Calculated properties

DFT-LDA predicts that P_S (next to 1 Mo and 2 W) in ordered W₀.₅Mo₀.₅S₀.₅Se₁.₅ in Cm (1 in 4) (remark: doubtful: it includes the strain energy of another functional's geometry) has a substitutional energy of 1.71 eV.
MACE-MPA-0 (machine-learned potential) predicts that Mn_Ru in RuAl₂ in I4/mmm (1 in 9) has a substitutional energy of 1.22 eV.
SevenNet-0 (machine-learned potential) gives As substituting for S (site 2 of 3) in Sn2S3Te in P3m1 (1 in 12) (remark: doubtful: it includes the strain energy of another functional's geometry) a substitutional energy of 0.86 eV.
PET-MAD-S 1.6 (machine-learned potential) gives Bi_Sn (next to 6 Au) in AuCuSn₂ in P-6m2 (1 in 16) a substitutional energy of 0.34 eV.
DFT (PBEsol) gives Sc_Ti in cubic strontium titanate (1 in 8) (remark: doubtful) a substitutional energy of 1.82 eV.
PBE+D3(BJ) predicts that As substituting for Se (site 3 of 6) in HfSn3S2Se6 in P3m1 (1 in 18) has a substitutional energy of 2.12 eV.
MACE-MPA-0 (machine-learned potential) gives Ge_As (site 5 of 6) in GaB₅As₆ in Cm (1 in 18) a substitutional energy of 0.77 eV.
DFT (PBEsol) predicts that Si_Ga in Ga₂AlAs₃ in Imm2 (1 in 10) has a substitutional energy of 1.39 eV.
DFT (PBE) gives Sb_Te in ordered ZnTe₀.₂₅S₀.₇₅ in P-43m (1 in 4) a substitutional energy of 1.95 eV.
r2SCAN meta-GGA predicts that As_Sn (site 1 of 2) in Ag₅HgSn₂ in Pm (1 in 8) has a substitutional energy of 0.33 eV.
DFT-LDA gives In substituting for Sn in Ba2TaSnO6 in P4/mmm (1 in 4) (remark: doubtful: it includes the strain energy of another functional's geometry) a substitutional energy of -1.07 eV.
DFT (PBEsol) predicts that Au substituting for Ag in CoAgAl2 in P4/mmm (under -3% of biaxial strain in the (001) plane (on the ordered crystal's own axes), 1 in 8) has a substitutional energy of -0.49 eV.
DFT-LDA gives As_Si (site 2 of 5) in Ge₉Si₅ in Cm (1 in 15) (remark: doubtful: it includes the strain energy of another functional's geometry) a substitutional energy of 0.62 eV.
r2SCAN meta-GGA predicts that Nb substituting for Hf in HfZrGeTiO8 in I-4 (1 in 4) (remark: doubtful: it includes the strain energy of another functional's geometry) has a substitutional energy of 3.55 eV.
r2SCAN+rVV10 gives Ge substituting for Sb in a sheet of Bi2Sb2SeTe5 (1 in 4) (remark: doubtful: it includes the strain energy of another functional's geometry) a substitutional energy of 0.81 eV.
DFT (PBE) predicts that Sb_Ge (site 1 of 5) in ordered Sn₀.₅Ge₀.₅ in Cm (1 in 15) (remark: doubtful: it includes the strain energy of another functional's geometry) has a substitutional energy of 0.17 eV.
SevenNet-0+D3(BJ) (machine-learned potential) gives Sb substituting for Cd (site 2 of 5) in MgCd5Se5Te in Cm (1 in 15) a substitutional energy of 1.31 eV.
PBE+D3(BJ) predicts that Pb_Bi (site 1 of 2) in Bi₃Se₄ in R-3m (1 in 12) has a substitutional energy of -0.79 eV.
DFT-LDA gives Bi substituting for Zn in MgZnO2 in R-3m (1 in 8) (remark: doubtful: it includes the strain energy of another functional's geometry) a substitutional energy of 4.81 eV.
DFT (PBE) predicts that Sn substituting for Sb in In2Al2As3Sb in R3m (1 in 4) (remark: doubtful: it includes the strain energy of another functional's geometry) has a substitutional energy of 0.54 eV.
r2SCAN meta-GGA predicts that a Hg substitutional on Sc (6-fold site) in ScGaO3 in Cm (sublattice concentration 1/6) has a substitutional energy of 9.63 eV.
SevenNet-l3i5 (machine-learned potential) gives In_Cd (next to 1 S and 3 Se) in HgCd₂S₂Se in P3m1 (1 in 8) a substitutional energy of -0.01 eV.
r2SCAN+D3(BJ) predicts that B_N (next to 3 Hf and 3 Nb) in ordered Hf₀.₇₅Zr₀.₂₅NbN₂ in P-6m2 (1 in 16) has a substitutional energy of 2.19 eV.
PET-OMAD-S (machine-learned potential) predicts that Ga_Al in Pt₂CuAl in P4/mmm (1 in 8) has a substitutional energy of 0.87 eV.